With r²SCAN, we obtain for L12 trinickel silicide an isotropic Poisson ratio (VRH) of 0.288, an aggregate compressional wave velocity VP of 6.949 km s⁻¹, a speed of sound (shear waves, polycrystal) of 3.795 km s⁻¹ and a θD from the mean sound velocity of 577.0 K.